Mg2Zr2Zn (space group I4/mmm) by DFT (r2SCAN) => cell parameter a 3.167 Å, c-axis length 20.52 Å, density ρ 4.783 g/cm³, average nearest-neighbor distance 2.975 Å, minimum interatomic distance 2.891 Å
Rb2MnF5 (space group P4/mmm), Ge substituting for Mn, 1 in 4 by DFT-PBEsol => cell parameter a 6.107 Å, c-axis length 4.097 Å, average of the 6 shortest interatomic distances from the doping site 1.818 Å, lattice volume change on a per-atom basis 2.118 %
Ti4AgZn (space group P4/mmm) by DFT (r2SCAN) => cell parameter a 2.985 Å, c-axis length 11.17 Å, density ρ 6.089 g/cm³, average nearest-neighbor distance 2.787 Å, average distance between Ag and its 12 nearest neighbours 2.930 Å
KVSe2 (space group P63/mmc) by DFT (r2SCAN) => cell parameter a 3.525 Å, c-axis length 15.98 Å, density ρ 4.789 g/cm³, average nearest-neighbor distance 2.706 Å, minimum interatomic distance 2.540 Å